According to LDA, Cd6SeTe5 (space group Cmmm) has a DOS within ~0.4 eV of E_F of 0.468 states/eV per atom.

According to rSCAN, rhombohedral Li2 Nb1 O6 Ta1 (space group #148) (remark: doubtful: it includes the strain energy of another functional's geometry) has a ΔE_f of -2.86 eV atom⁻¹.